amorphous In-Ga oxide (In:Ga = 2:1), In atom (bonded to 4 O; to 5 O without the defect; 3.03 Å from the defect) at interstitial H (charge -1; as a hydroxyl; nearest metals In at 2.8 Å, In at 2.8 Å, In at 3.0 Å, In at 3.0 Å and In at 3.2 Å)
functional: LAK on r2SCAN geometries
remark: such values missed their lab check, which had only other elements; a learned potential made the glass; metals trap two of the electrons, and in HSE06 such forms are almost never as stable as charge +1; includes a lasting rearrangement of the glass
¹¹⁵In nuclear quadrupole coupling constant (C_Q): 244 MHz

vacuum-separated Hf₀.₅Zr₀.₅O₂ (001) slab containing 6 cation layers and constructed from the monoclinic structure (space group P21/c), Hf and Zr on alternating planes, 2×1 lateral cell, bare faces, 2 Lu_Hf + 1 V_O in each 53 Å² cell, dopants in the outermost cation plane of the face that had the lower vacuum level prior to doping
functional: r2SCAN+rVV10
remark: not checked against measurements; the k-mesh can miss a band edge; 4f levels left out
ionisation energy at the face with the higher vacuum level before doping: 7.76 eV
surface ionization energy, face with the lower undoped-film vacuum level: 6.88 eV
electron affinity of the surface that had the higher vacuum level before doping: 3.76 eV
χ at the face whose vacuum level was lower before doping: 2.88 eV
calculated band-gap energy (counting any surface states): 4.00 eV

SiH₂Cl₂* dissociating to SiHCl₂* + H* on Co/Si-terminated CoSi(100) at 2.6 acac/nm², 1.56 nm² cell, acac: acetylacetonate
functional: rev-vdW-DF2
remark: this method missed its lab check on clean surfaces' barriers; it may split as it lands
transition-state energy relative to the adsorbed reactant: 0.26 eV

α-cristobalite SiO₂(101) with a single-silanol surface concentration of 4.9 × 10¹⁴ cm⁻², reaction O-GaMe2* + MeNH2 → O-GaMe(NHMe)* + CH4 (co-reactant's ligand exchange; following O-H* + GaMe3 → O-GaMe2* + CH4; the grafted Ga is bonded to one O and one OH of the surface), 1.63 nm² surface cell
functional: HSE06-D3(BJ)//r2SCAN+rVV10
remark: not checked against measurements
ΔE from infinitely separated reactants to infinitely separated products: -0.36 eV
reaction energy from separated reactants to separated products at the most favorable site found: -0.76 eV
energy of the adsorbed products relative to the separated reactants, prior to desorption: -0.50 eV
energy of desorption of the volatile reaction product: 0.14 eV

amorphous InGaO_x (In/Ga = 1/1), In atom (neighbours O at 2.14, 2.14, 2.15, 2.15 and 2.19 Å; nearest metal Ga at 3.02 Å; 7.16 Å from the defect) at an O vacancy holding one H (charge 0; as H on metal; the missing O was bonded to 1 In and 2 Ga; nearest metals Ga at 1.8 Å, In at 2.1 Å, Ga at 2.8 Å, In at 3.5 Å and Ga at 3.7 Å)
functional: r²SCAN
remark: a learned potential made the glass; it may ionize in a larger cell; this form is never the stable one in HSE06
local s spin magnetization inside the PAW sphere: 0.003 electrons
α minus β p-electron population in the atom's PAW sphere: 0.001 electrons
spin-up minus spin-down d occupation in the atom's PAW sphere: 0.000 electrons

amorphous InGaO_x (In/Ga = 1/5), Ga atom (bonded to 5 O at 1.88 to 2.02 Å) (the lower in coupling of 2 such), melt-quench model no. 8, without defects
functional: r²SCAN
remark: such values missed their lab check; a learned potential made the glass; the sign means little, as η is near 1
NQCC C_Q for Ga-71: -7.0 MHz
quadrupolar asymmetry: 0.95

pristine monoclinic HfO₂(001), surface O atom (bonded to 2 Hf, and to Hf of the adsorbate; level with the adsorbate-free surface's top heavy atom; one of 2 alike) beside intact adsorbed Hf(NMe2)4, surface coverage 0.95 nm⁻²
functional: r2SCAN+rVV10
remark: the surface is metastable, as it has a lower form; partly dissociated, with a bond stretched by over 18%; includes a rearrangement of the slab
distance from O to its nearest bonded Hf neighbour: 1.99 Å
largest bond length d(O–Hf): 2.19 Å
length of the O-Hf bond to the adsorbed species: 2.17 Å

CHCHCH on the Ni-terminated (100) surface of δ-Ni₂Si (axes b < a < c) bearing 15.3 Si atoms per nm², 1.05 nm² surface supercell
functional: optB88-vdW//rev-vdW-DF2
remark: the same calculation in rev-vdW-DF2 missed its lab check on clean surfaces
ΔE_form (ref. CH₄(g) and H₂(g)): 2.92 eV
adsorption energy relative to that on the clean surface (positive = destabilized): -0.30 eV

CoCp(CO)2 adsorbed on W(110), with half a layer of O in threefold hollows (2×1), coverage 0.88 per nm², reacted: split into CoC6H5O (on W) and CO (on W), 1 Co-C bond opened
functional: rev-vdW-DF2
remark: not checked against measurements; other products may be lower
reactive chemisorption energy, gas-phase reference (negative = exothermic): -1.81 eV

monoclinic ZrO2 in P21/c, Tc on Zr's site, charge +2, spin 1/2, about C1 symmetry, nucleus: O with 1 Tc at 2.15 Å, 3 Zr at 2.18 to 2.31 Å and 2 O at 2.38 to 2.44 Å, 2.15 Å from the atom with the most spin
functional: r2SCAN on HSE06 geometries
remark: in a test radical the isotropic part was over 25% off the all-electron value
¹⁷O hyperfine coupling (Axx + Ayy + Azz)/3: 0.88 MHz
¹⁷O dipolar hyperfine coupling T (A∥ = a_iso + 2T): 2.54 MHz

Ca,W-codoped polar orthorhombic HfO₂ (Pca2₁) with 6.25% Ca and 6.25% W on the cation sites, no applied stress, one quasirandom Hf₂₈Ca₂W₂O₆₄ supercell, single-domain homogeneous reversal, Pbcm-mediated, O crossing from one side of the cation planes to the other
functional: r2SCAN+rVV10
remark: not checked against measurements
activation barrier for ferroelectric switching: 150.9 meV per formula unit
energy difference between the reversed and initial states at fixed dopant positions: 1.0 meV per formula unit
half of the polarisation reversal 2P_s along the c-axis: 68.1 μC/cm2

amorphous indium gallium zinc oxide with an atomic ratio of In:Ga:Zn = 1:3:6, O atom (bonded to 1 In and 2 Zn at 1.87 to 2.22 Å), melt-quench model no. 5, without defects
functional: HSE06 on r2SCAN geometries
remark: such values missed their lab check; a learned potential made the glass
¹⁷O quadrupolar coupling constant C_Q: 1.98 MHz

the reaction Al(CH3)Cl* → Al(CH3)* + Cl* on Al-terminated NiAl(100)
functional: rev-vdW-DF2
remark: this method missed its lab check
transition-state energy relative to the adsorbed reactant: 0.11 eV

MgZnO2 (Pmc21) with W on 6.25% of the Zn sites (1.3×10²¹ cm⁻³), ordered alloy, periodic array of neutral dopants, at the undoped r2SCAN lattice, site symmetry 1, no spin-orbit coupling
functional: TASK on r2SCAN geometries
remark: not checked against measurements; another form is close in energy, and other methods may prefer it
calculated HOMO–LUMO gap of the doped supercell over the sampled k-points: 1.397 eV

zircon (ZrSiO₄), La–vacancy complex (La_Zr–V_O), charge +2, spin 1/2, about C1 symmetry, nucleus: Si with 4 O at 1.61 to 1.65 Å, 2.89 Å from the atom with the most spin
functional: HSE06
remark: the defect's images may have set the spin's place; the isotropic part lacks core polarization
smallest-magnitude principal value of the ²⁹Si hyperfine tensor: 10.8 MHz
²⁹Si A-tensor principal component of second-largest magnitude: 12.2 MHz
²⁹Si HF tensor principal value Aii (largest in magnitude): 12.6 MHz

zinc-blende BP in F4̄3m, #216, Ti interstitial (Tiᵢ), defect charge +1, spin magnetic moment 3 μB
functional: PBEsol (partly with r2SCAN force constants) + T-matrix
remark: not checked against measurements; leaves out scattering by the defect's spin or reorientation
lowest resonance frequency in phonon scattering from the phase shifts, including broad resonances: 8.4 THz

F⁻-induced rupture of the Si–Si bond in the model SiGe cluster SiF₃-Si(SiH₃)(GeH₃)₂ in water, 3 additional explicit water molecules, 1 M etchant, associative pathway, not the lowest path found
functional: r2SCAN-D4/SMD//B3LYP-D4
remark: this method missed its lab check; rough, as a constrained structure stands in for a saddle
Gibbs energy of activation at 25 °C taken as the largest increase from the reactants or any preceding minimum: 43.1 kJ mol⁻¹

first intermediate in the aqueous cleavage of the Si-H bond of SiH(NH2)2-H (a cluster model of hydrogen-rich nitride or polysilazane) by F⁻, 3 further explicit waters, etchant at 1 mol/L, associative path; at this point: adduct
functional: B3LYP-D4/C-PCM
Si-H bond distance (bond to the leaving group): 1.485 Å
d(Si–O) of the new bond: 1.708 Å
entering group–reaction centre–leaving group bond angle: 97 deg

β-Si3N4(0001) with 6.0 NH2 and 6.0 NH per nm², reaction N-H* + Ge(NMe2)4 → N-Ge(NMe2)3* + HNMe2 (first ligand exchange), 1.50 nm² cell
functional: rev-vdW-DF2//r2SCAN+rVV10
remark: not checked against measurements
adsorption energy E_ads of the reactant (negative = exothermic): -0.66 eV
ΔE from infinitely separated reactants to infinitely separated products: -0.16 eV
reaction energy from separated reactants to separated products at the most favorable site found: -0.33 eV
energy of the adsorbed products relative to the separated reactants, prior to desorption: -0.60 eV
energy of desorption of the volatile reaction product: 0.44 eV

an O vacancy holding one H in amorphous Sn-Zn oxide (Sn:Zn = 1:1), charge 0, with H bonded to Zn at 1.71 Å, Sn at 1.90 Å, and 2.60 Å from the nearest O
functional: r²SCAN
remark: a learned potential made the glass
QB(H): -0.32 e

SiF₂I₂ on (110)-oriented tetragonal MoSi₂ with a mixed Mo/Si terminating layer
functional: RPBE//rev-vdW-DF2
remark: the same calculation in rev-vdW-DF2 missed its lab check on binding energies
harmonic-oscillator adsorption free energy at 10 Pa, 200 °C: 0.56 eV
harmonic-oscillator adsorption free energy at 10 Pa, 300 °C: 0.83 eV
harmonic-oscillator adsorption free energy at 10 Pa, 400 °C: 1.09 eV

amorphous InZnO_x (In/Zn = 1/2), O atom (bonded to 2 In and 2 Zn; 2.84 Å from the defect) at an O vacancy holding two H (charge +2; as one H on metal and a hydroxyl; the missing O was bonded to 2 In and 1 Zn; nearest metals Zn at 1.9 Å, In at 2.0 Å, In at 2.0 Å, In at 3.2 Å and Zn at 3.9 Å)
functional: r²SCAN
remark: such values missed their lab check; a learned potential made the glass
¹⁷O quadrupolar coupling constant C_Q: -3.56 MHz
quadrupolar asymmetry: 0.71

Ni(111) surface, no adsorbates or surface termination groups, reaction H2O → OH* + H* (dissociative adsorption), surface cell area 0.83 nm²
functional: transition-state theory on r2SCAN+rVV10
remark: this method missed its lab check on barriers
log10 of the reaction rate per free site in s⁻¹ from the gas at 1 Torr and 100 °C: -0.9
log10 of the reaction rate per free site in s⁻¹ from the gas at 1 Torr and 200 °C: -0.1
log10 of the reaction rate per free site in s⁻¹ from the gas at 1 Torr and 300 °C: 0.4
log10 of the reaction rate per free site in s⁻¹ from the gas at 1 Torr and 400 °C: 0.8
log k (base 10, s⁻¹) referenced to the adsorbed state, T = 100 °C: 1.7
log k (base 10, s⁻¹) referenced to the adsorbed state, T = 200 °C: 4.0

N_O + H near the interface of amorphous SiO₂ on amorphous InGaZnO₄, a-InGaZnO₄ side of interface 1, d = 3.0 Å
functional: r²SCAN
remark: one site in one model; one charge is only metastable; the glass itself may hold the carrier; the passivant doesn't stay bonded at the defect; includes a wider rearrangement of the stack; an unsure charge correction; its depth differs with its charge; the same calculation in HSE06 missed its lab check
defect level (+5/+4) above EV of a-InGaZnO₄: 2.04 eV
defect level (+4/+3) above EV of a-InGaZnO₄: 2.09 eV